Calculated properties

With r2SCAN with HSE06 band edges, we obtain for the point defect Mg_Y in YCuSe2 in P2/m (1a (0, 0, 0), allowed μ_i giving the lowest defect ΔH_f) a formation energy ΔE_f with the Fermi level at the center of the bandgap of 0.36 eV.
With r2SCAN with HSE06 band edges, we obtain for substitutional Ce on the Ag site in ordered AgAlSe1.5S0.5 in #5 (in the growth that favours it most) a formation energy ΔE_f with the Fermi level at the center of the bandgap of 2.32 eV.
Calculations on the point defect V_Al in La3MgAlS7 in P63 (in the growth regime where the defect forms most readily) with r2SCAN with HSE06 band edges (remark: further charges may be stable) yield a formation energy ΔE_f with the Fermi level at the center of the bandgap of 2.21 eV.
Calculations on the point defect Al_Mg in Bi2MgO4 in C2/m (in the growth regime where the defect forms most readily) with r2SCAN with HSE06 band edges (remark: further charges may be stable) yield a formation energy ΔE_f with the Fermi level at the center of the bandgap of 0.11 eV.
Calculations on the point defect F_O in ScIn(BO3)2 in R-3 (in the growth regime where the defect forms most readily) with r2SCAN with HSE06 band edges (remark: further charges may be stable) yield a formation energy ΔE_f with the Fermi level at the center of the bandgap of 0.70 eV.
Calculations on the point defect F_Te in GeSb2Te4 in R3m (3a (0, 0, 0.44), allowed μ_i giving the lowest defect ΔH_f) with r2SCAN+rVV10 with HSE06 band edges (remark: further charges may be stable) yield a formation energy ΔE_f with the Fermi level at the center of the bandgap of 1.28 eV.
With r2SCAN+rVV10 with HSE06 band edges, we obtain for Li on Cd's site in Cd3Te2Se in Cc (site 4a at 0 0.08 0, in the growth that favours it most) a formation energy ΔE_f with the Fermi level at the center of the bandgap of 0.37 eV.
With r2SCAN+rVV10 with HSE06 band edges, we obtain for O vacancy in TiSnO3 in P21/m (site 2e at 0.81 0.25 0.33, in the growth that favours it most) a formation energy ΔE_f with the Fermi level at the center of the bandgap of 2.01 eV.
Calculations on the point defect Cr_Bi in Ca2BiGaO6 in P21/c (chemical potentials set by the host's decomposition products) with r2SCAN with HSE06 band edges yield a formation energy ΔE_f with the Fermi level at the center of the bandgap of 1.60 eV.
With r2SCAN with HSE06 band edges, we obtain for the point defect Mg_La in Ba2LaTaO6 in C2/m (in the growth regime where the defect forms most readily) a formation energy ΔE_f with the Fermi level at the center of the bandgap of 0.37 eV.
With r2SCAN+rVV10 with HSE06 band edges, we obtain for the point defect La_Ba in BaMg2Bi2 in P-3m1 (in the growth regime where the defect forms most readily) a formation energy ΔE_f with the Fermi level at the center of the bandgap of -0.14 eV.
With r2SCAN with HSE06 band edges, we obtain for the point defect H_i in Tb3ONSe2 in C2/m (in the growth regime where the defect forms most readily) a formation energy ΔE_f with the Fermi level at the center of the bandgap of 0.54 eV.